diamond (C), vacancy neighboring an interstitial hydrogen atom (Vac_C–H_i), net spin 2 μB at charge -1 and 1 μB at charge -2
functional: DD-r2SCAN
remark: such barriers missed their lab check, and real ones can be far lower
Marcus-theory energy barrier to electron capture, initial charge -1: 1.30 eV

amorphous InGaZnO4 with 6.9 OH per nm², surface Zn atom (bonded to 4 O; 2.5 Å below the adsorbate-free surface's top heavy atom) beside the adsorbed product of the step O-In(acac)2* + H2O → O-In(OH)(acac)* + Hacac (earlier: In(acac)3 binds at O-H and loses acac as Hacac), coverage 0.86 per nm²
functional: r2SCAN on r2SCAN+rVV10 geometries
remark: one small patch, and a learned potential made the glass; the surface is metastable, as it has a lower form; the product may have lower forms
net Bader charge of the zinc atom in the ground state: 1.30 e
Bader charge on core-ionised Zn, counting the hole's positive charge: 1.90 e

amorphous In-Ga-O with In:Ga = 2:1, Ga atom (bonded to 5 O; 3.87 Å from the defect) at an O vacancy (charge 0; the missing O was bonded to 4 In; nearest metals In at 1.6 Å, In at 2.2 Å, In at 2.2 Å, In at 2.6 Å and In at 3.6 Å)
functional: LAK on r2SCAN geometries
remark: such values missed their lab check; a learned potential made the glass
quadrupole interaction constant C_Q of the ⁷¹Ga nucleus: 15.0 MHz

amorphous oxide with a metal composition of In:Ga:Zn = 2:1:2, O atom (bonded to 2 In and 2 Ga at 1.88 to 2.25 Å), defect-free, quenched sample 7
functional: r2SCAN meta-GGA
remark: such values missed their lab check; a learned potential made the glass
¹⁷O quadrupolar coupling constant C_Q: -1.99 MHz
asymmetry η_Q of the quadrupole coupling tensor: 0.62

silylation reaction SiHCl3 + Rh(acac)(cod) → Hacac + Rh(SiCl3)(cod) in the gas phase, Hacac: acetylacetone (enol), acac: acetylacetonate, cod: 1,5-cyclooctadiene
functional: ωB97X-D3(BJ)
remark: an atom bridges the metal and another atom in the product
entropy change of the reaction at 298 K and 1 bar: 35.9 J/(mol K)
ΣZPE(products) − ΣZPE(reactants): 2.0 kJ/mol

the aqueous cleavage of the Si-O bond of SiH3-OH by water (helped by H3PO4), 3 further explicit waters, etchant at 1 mol/L, associative path
functional: ωB97M-V/SMD//B3LYP-D4
remark: this method missed its lab check
Gibbs free energy of the reactant complex relative to the separated reactants at 25 °C: 17.9 kJ/mol
ΔG_IM relative to the sum of the isolated reactants (adduct intermediate, T = 25 °C): 57.1 kJ/mol
ΔG(separated reactants → product complex) at 25 °C: 20.0 kJ/mol

clean monoclinic HfO2(-111) slab, Cl atom (in Cl3Ge; bonded to Ge, and to Hf of the surface; one of 2 alike) of reacted GeCl4 (split into Cl3Ge (on Hf and O) and Cl (on Hf)), coverage 0.76 per nm²
functional: PBEsol ΔSCF on r2SCAN+rVV10 geometries
remark: its lab check passed, but had no case like this; other products may be lower
Cl 2p3/2 binding energy (referenced to the vacuum level of the adsorbate-free surface, calibrated to one measured line): 205.52 eV

β-Ga2O3 (space group C2/m, monoclinic), lithium incorporated on the gallium sublattice neighboring nitrogen incorporated on the oxygen sublattice (Li_Ga–N_O), charge 0, spin 1/2, on the O site with 3 Ga at a mean 1.91 Å and the Ga site with 6 O at a mean 2.00 Å, about C1 symmetry, nucleus: Ga with 4 O at 1.80 to 1.96 Å, 2.78 Å from the atom with the most spin
functional: HSE06 hybrid DFT
remark: the isotropic part lacks core polarization
isotropic hyperfine parameter a(⁶⁹Ga): -11.3 MHz
b(⁶⁹Ga) (axial hf term, A∥ = a + 2b): 1.03 MHz

atomic H adsorbate on the Al termination of Al3Ti(110) after preadsorption of Cl to an areal density of 10.0 atoms/nm², 1.4 nm² cell
functional: r2SCAN+rVV10//rev-vdW-DF2
remark: the same calculation in rev-vdW-DF2 missed its lab check on clean surfaces; the surface itself rearranges; an adsorbed state may be short-lived; the layer has a lower arrangement that the search missed; may include a further rebuilding of the surface
ΔE_f (vs. H2(g)): -0.52 eV
adsorption energy relative to that on the clean surface (positive = destabilized): -0.33 eV

amorphous oxide with a metal composition of In:Ga:Zn = 1:3:6, In atom (bonded to 5 O; to 6 O without the defect; 2.45 Å from the defect) at an O vacancy (charge 0; the missing O was bonded to 3 In and 1 Zn; nearest metals In at 2.0 Å, Zn at 2.4 Å, In at 2.5 Å, In at 2.5 Å and In at 3.0 Å)
functional: r2SCAN meta-GGA
remark: such values missed their lab check, which had only other elements; a learned potential made the glass; it may ionize in a larger cell
C_Q(¹¹⁵In): -194 MHz
asymmetry η_Q of the quadrupole coupling tensor: 0.86

Si, substitutional indium neighboring an interstitial cobalt atom (In_Si–Co_i), charge 0, spin 1, about C3v symmetry, nucleus: Si with 4 Si at 2.33 to 2.39 Å and 1 Co at 2.46 Å, 2.46 Å from the atom with the most spin, mean of 3 alike
functional: HSE06 hybrid DFT
remark: the isotropic part lacks core polarization
isotropic hyperfine interaction with the ²⁹Si nucleus: -6.24 MHz
b(²⁹Si) (A∥ = a + 2b): 0.68 MHz

substitutional In on the Si sublattice with added H, close to the interface of SiO2 on Si(001) (model 3), 3.4 Å into the Si from interface 1
functional: r2SCAN meta-GGA
remark: one site in one model; shallow levels aren't counted
single stable charge state over the full range of E_F in the Si gap: 0.00 e

fluorinated bixbyite Y2O3(111) at a bridging F coverage of 3.1 nm⁻², etch step *YF2 + *O + HF(g) + HF(g) → *YF2-F + *O-H + HF(g) (HF splitting its H-F bond over YF2 and O, with a second HF as the proton's relay), 1.94 nm² cell
functional: r2SCAN+rVV10
zero-point energy correction to the reaction energy from separated reactants to separated products: 0.10 eV

AlN (space group F-43m, cubic), in shear on (111) along [11-2], other stresses relaxed
functional: r2SCAN meta-GGA
shear force per unit deformed area at 1.4% shear strain: 1.26 GPa
shear force per unit deformed area at 3.5% shear strain: 2.96 GPa
shear force per unit deformed area at 7% shear strain: 5.34 GPa
shear force per unit deformed area at 10.5% shear strain: 7.20 GPa
shear force per unit deformed area at 14% shear strain: 8.61 GPa
shear force per unit deformed area at 17.5% shear strain: 9.70 GPa

C on O's site with added H near the interface of amorphous Al2O3 on amorphous InGaZnO4, 6.3 Å into the amorphous InGaZnO4 from interface 2
functional: HSE06 hybrid DFT
remark: one site in one model; one charge is only metastable; the passivant doesn't stay bonded at the defect; the defect moves or rebonds away from this site; includes a wider rearrangement of the stack; an unsure charge correction; its depth differs with its charge; this method missed its lab check
+7/+5 trap level above the valence band edge of amorphous InGaZnO4: 4.58 eV

O-doped 3C-SiC (F-43m) with 3.12% of the C sites substituted (1.5×10²¹ cm⁻³), periodic array of neutral dopants, at the undoped r2SCAN lattice, second-lowest competing form, site symmetry mm2
functional: r2SCAN meta-GGA
remark: not checked against measurements
E_rel vs. the preferred configuration of 3m site symmetry: 0.35 eV
average first-shell distance around oxygen: 2.033 Å
shortest O nearest-neighbor distance: 1.695 Å
longest O nearest-neighbor bond length: 2.371 Å
O off-centering distance: 0.63 Å